{"compound": "aqueous cleavage of the Si-O bond of SiH2(SiH3)-OH (a cluster model of silicon) by HF with H3O⁺", "system": "associative route in 1 M pre-associated etchant with 3 extra explicit solvent waters", "method": "ωB97M-V/C-PCM//B3LYP-D4", "remark": "this method missed its lab check; the change with temperature is unreliable", "log10 of the Eyring rate constant per bond (s⁻¹) at 80 °C and 1 M preassociated etchant": 3.9}
{"compound": "aqueous oxidation of the Si-C bond of Si(OH)3-CH3 (a cluster model of a low-k organosilicate) by peracetic acid", "system": "explicit solvation by 3 extra waters, 1 molar etchant, oxidation in more than one elementary step", "method": "PBE0-D3(BJ)/SMD//B3LYP-D4", "remark": "this method missed its lab check; the change with temperature is unreliable", "log10 of the reaction rate per bond in 1/s from the Eyring equation at 80 °C with 1 M etchant": -9.1}
{"compound": "reaction of the F⁻ anion with SiF3–OSi(OSiH3)3 (model compound for SiO2) that cleaves the Si–O linkage in water", "system": "plus 3 explicit H2O, etchant conc. 1 M, proceeding associatively", "method": "r2SCAN-D4/SMD//B3LYP-D4", "remark": "this method missed its lab check; the change with temperature is unreliable", "log10 of the reaction rate per bond in 1/s from the Eyring equation at 80 °C with 1 M etchant": 7.4}
{"compound": "reaction of aqueous HF plus H3O⁺ that breaks the Hf–N bond in a Hf(OH)3-NH2 cluster representing the oxidized surface of hafnium nitride", "system": "reactants plus 3 explicit H2O, preformed etchant complex conc. 1 M, incoming group attaches to the metal first", "method": "PBE0-D3(BJ)/SMD//B3LYP-D4", "remark": "this method missed its lab check; the change with temperature is unreliable; the metal has fewer neighbors than in many solids, so may react far more easily than its film; the metal may hold too few waters; ωB97M-V's barriers on metals are below measured ones", "log10 of the Eyring rate constant per bond (s⁻¹) at 80 °C and 1 M preassociated etchant": 5.5}
{"compound": "oxidation of the Si–Si bond in the silicon cluster model Si(SiH3)F2–SiH3 by aqueous peracetic acid", "system": "explicit solvation by 3 extra waters, 1 molar etchant, oxidation in more than one elementary step", "method": "r2SCAN-D4/SMD//B3LYP-D4", "remark": "this method missed its lab check; the change with temperature is unreliable", "log10 of the reaction rate per bond in 1/s from the Eyring equation at 80 °C with 1 M etchant": 7.1}
{"compound": "the aqueous cleavage of the Si-O bond of SiH2(OSiH3)-OSiH3 (a cluster model of hydrogen silsesquioxane) by acid hydrolysis with H3O⁺", "system": "3 further explicit waters, etchant at 1 mol/L, associative path", "method": "LC-ωPBE-D3(BJ)/SMD//B3LYP-D4", "remark": "this method missed its lab check; the change with temperature is unreliable; probably too high, as the hydronium must stay beside the bond", "log10 of the reaction rate per bond in 1/s from the Eyring equation at 80 °C with 1 M etchant": -0.7, "log10 of the reaction rate per bond in 1/s from the Eyring equation at 160 °C with 1 M etchant": 0.0}
{"compound": "aqueous cleavage of the Si-N bond of Si(OPO(OH)2)(OH)2-NHSiH3 (a cluster model of nitride in phosphoric acid) by HF2⁻", "system": "plus 3 explicit H2O, etchant conc. 1 M, proceeding associatively", "method": "PBE0-D3(BJ)/SMD//B3LYP-D4", "remark": "this method missed its lab check; the change with temperature is unreliable; ωB97M-V's Si-N barriers are far below those from measured etch rates", "log10 of the reaction rate per bond in 1/s from the Eyring equation at 80 °C with 1 M etchant": 8.2}
{"compound": "Si–Si bond breaking by F⁻ attack on SiH2(OH)-Si(OH)3 in water (cluster model for Si)", "system": "plus 3 explicit H2O, etchant conc. 1 M, proceeding associatively", "method": "r2SCAN-D4/SMD//B3LYP-D4", "remark": "this method missed its lab check; the change with temperature is unreliable", "log10 of the reaction rate per bond in 1/s from the Eyring equation at 80 °C with 1 M etchant": 0.0}
{"compound": "HF-mediated Ga–P bond scission in the GaP model cluster Ga(OH)2(H2O)-PH2 in water", "system": "1 M etchant, 2 more waters treated explicitly, bond from the metal to the incoming group forms first", "method": "PBE0-D3(BJ)/SMD//B3LYP-D4", "remark": "this method missed its lab check; the change with temperature is unreliable; the metal has fewer neighbors than in many solids, so may react far more easily than its film; the metal may hold too few waters; ωB97M-V's barriers on metals are below measured ones", "log10 of the reaction rate per bond in 1/s from the Eyring equation at 80 °C with 1 M etchant": 4.3}
{"compound": "reaction of F⁻(aq) with the low-k SiOCH model cluster Si(CH3)2F-OSiH3 that breaks the Si–O bond", "system": "plus 3 explicit H2O, etchant conc. 1 M, proceeding associatively", "method": "r2SCAN-D4/SMD//B3LYP-D4", "remark": "this method missed its lab check; the change with temperature is unreliable", "log10 of the reaction rate per bond in 1/s from the Eyring equation at 80 °C with 1 M etchant": 1.7}
{"compound": "NH3-mediated Si–O bond hydrolysis in Si(OSiH3)2F–OSiH3 (SiO2 cluster model) in water", "system": "plus 3 explicit H2O, etchant conc. 1 M, proceeding associatively", "method": "PBE0-D3(BJ)/SMD//B3LYP-D4", "remark": "this method missed its lab check; the change with temperature is unreliable", "log10 of the reaction rate per bond in 1/s from the Eyring equation at 80 °C with 1 M etchant": 2.1}
{"compound": "ethylenediamine-assisted hydrolysis of the Si–N bond in the silicon nitride cluster model Si(OH)3-N(SiH3)2 in aqueous solution", "system": "plus 3 explicit H2O, etchant conc. 1 M, proceeding associatively", "method": "ωB97M-V/C-PCM//B3LYP-D4", "remark": "this method missed its lab check; the change with temperature is unreliable; ωB97M-V's Si-N barriers are far below those from measured etch rates", "log10 of the reaction rate per bond in 1/s from the Eyring equation at 80 °C with 1 M etchant": 2.1}